wurtzite lithium bromide by r²SCAN+rVV10 => hole mass in the heaviest direction 3.42 mₑ, holes' distance to the next band at their edge 0.07 eV, holes' least distance to the next band, among the states near their edge 0.00 eV, distance from the holes' edge to the other spin's 0.00 eV
Mn8Co (I4/mmm, no. 139) by PBEsol+DMFT at 600 K with a fixed double counting, paramagnetic => paramagnet's gap by DMFT 0.0 eV, largest instantaneous local moment along one axis by DMFT 3.60 μB, paramagnet's largest lasting local moment along one axis by DMFT 3.40 μB
BaAl2Sb2O7 (R32, no. 155) by hybrid DFT (HSE06) => calculated least direct gap 4.74 eV
Ti2VO4 (Fdd2), (010) surface by DFT (r2SCAN) => work function 3.59 eV
SrLaTe2 (P-3m1, no. 164), wavelength: 633, thickness: 10 by r²SCAN, for the best-conducting or the mean polarisation => energy of the lowest plasmon for the best-conducting or the mean polarisation 1.33 eV
CaNi2Ge2 (I4/mmm, no. 139) by DFT (r2SCAN) => bulk modulus 97 GPa
antimony monoiodide (C2/m, no. 12) by diffusion Monte Carlo on cohesion (with LDA's fixed nodes, against r²SCAN+rVV10) => correction by diffusion Monte Carlo to the cohesive energy -0.19 eV per atom
orthorhombic SRO by DFT (r2SCAN) => net magnetic moment 0.40 μB/atom; vs measured: saturation moment per atom = 0.32 μB
Sr3Ni2Cu4P6 (I4/mmm) by DFT (r2SCAN) => density 5.33 g/cm³, energy above competing phases 20 meV/atom, cohesive energy 4.10 eV/atom, states at Fermi level 0.30 per eV per atom
BaCdOSe (P63mc, no. 186) by hybrid DFT (HSE06) => calculated band gap 2.60 eV
ThRuSi2 (P21/m), (100) surface by DFT (r2SCAN) => work function 3.06 eV
SrAlIO6 (10-12) surface (P-31c, no. 163) by DFT (r2SCAN) (remark: may be polar) => surface energy 1.24 J/m2
SrCuF4 (I4/mcm, no. 140) by DFT (r2SCAN) => shear modulus 28 GPa, Young's modulus 74 GPa
MnNi6As (Fm-3m, no. 225) by the calculation of magnetocrystalline anisotropy (cubic symmetry alone, to second order) => self-consistent anisotropy constant K in r2SCAN 0.00 MJ/m³, self-consistent anisotropy energy per magnetic atom in r2SCAN 0.000 meV, self-consistent anisotropy field in r2SCAN 0.0 T, self-consistent bound on the energy product in r2SCAN 0 kJ/m³, self-consistent magnetic hardness κ in r2SCAN 0.00
antiperovskite Mn3NiN (Pm-3m) by DFT (r2SCAN) => largest atomic moment 3.08 μB, magnetisation 0.00 T, size of the spin polarisation at Fermi level 0.00 %, lead of parallel spins over the best other order -42.7 meV per magnetic atom
CaRuO3 (Pnma) by derived from VASP (r²SCAN) and from the RPA on formation and cohesion (on r²SCAN's orbitals) => excess of the RPA's formation energy over the functional's 0.13 eV per atom